[HSE06] Zr2Ti2Pd3PtSi4 (Fmm2): formation enthalpy = -0.92 eV per atom